Calculated properties

PBEsol on HSE06 geometries run on monoclinic ZrO2 in P21/c, La on Zr's site next to Nb on Zr's site, charge +1, spin 1/2, about C1 symmetry, nucleus: Nb with 7 O at 1.87 to 2.30 Å, part of the defect, 4.65 Å from the atom with the most spin (remark: a lower, rearranged state exists) finished: Voronoi atomic spin population ρ = 0.000 electrons